Computed values

Crystal  Symmetry  System  Method  Remark  Result
Y2Ni2Ga  No. 71  r2SCAN-optimized geometry with lattice parameters a < b < c  HSE06 + Boltzmann transport with a constant mean free path  not checked against measurements  [ρ(B) − ρ(0)]/ρ(0) (orbital, B ⊥ J, mean of three axes, Bλ = 100 T nm) 1.7 %; [ρ(B) − ρ(0)]/ρ(0) (orbital, B ⊥ J, mean of three axes, Bλ = 1000 T nm) 37 %; orbital contribution to the longitudinal magnetoresistance at Bλ = 100 T nm, averaged over x, y and z 0.80 %; orbital contribution to the longitudinal magnetoresistance at Bλ = 1000 T nm, averaged over x, y and z 16 %
Cu2O(100) with 5.6 bridging OH/nm² (model of native copper oxide)  -  inhibitor layer of butanal (bound by butanal → C4H8O*), slab cell with a surface area of 1.43 nm²  rev-vdW-DF2//r2SCAN+rVV10  r2SCAN+rVV10 missed its lab check on layers' densities and losses; sensitive to the site; this layer may not form  reaction energy per newly adsorbed molecule as the surface density rises from 0 to 0.7 molecules/nm² -0.04 eV; reaction energy per newly adsorbed molecule as the surface density rises from 0.7 to 1.4 molecules/nm² -0.44 eV; reaction energy per newly adsorbed molecule as the surface density rises from 1.4 to 2.1 molecules/nm² -0.33 eV; reaction energy per newly adsorbed molecule as the surface density rises from 2.1 to 2.8 molecules/nm² -0.86 eV; reaction energy per newly adsorbed molecule as the surface density rises from 2.8 to 3.5 molecules/nm² -0.35 eV; reaction energy per newly adsorbed molecule as the surface density rises from 3.5 to 4.2 molecules/nm² -0.48 eV
isolated neutral Br–Zr diatomic system  -  lowest state found, referenced to the free atoms  scalar-relativistic Hartree-Fock  not checked against measurements  V(r = 1.3 Å) 57.87 eV; V(r = 1.4 Å) 39.03 eV; V(r = 1.5 Å) 25.76 eV; V(r = 1.6 Å) 16.51 eV; V(r = 1.8 Å) 5.564 eV; V(r = 2 Å) 0.269 eV
Co_Si substitutional defect at the coincidence-site-lattice interface of Si-terminated CoSi2(111) with β-phase Si3N4(0001)  -  substituting on the most open Si site, one antisite atom per 0.49 nm², matched at 4:1 surface cells, rotated by 0°, Si3N4 strained by -1.2% and -1.2%  r2SCAN  not checked against measurements; an idealized interface, with no sites tried inside the Si3N4; the antisite atom relaxes over 1 Å off that site  segregation energy from substitutional solution in the CoSi2 bulk (negative when the solute is bound) 0.37 eV